{"compound": "trigonal HfZr2Se6", "space_group": "P-31c, no. 163", "system": "+2% (0001) biaxial strain", "method": "r2SCAN+D3(BJ)", "strain perpendicular to the (0001) plane [%]": -0.932}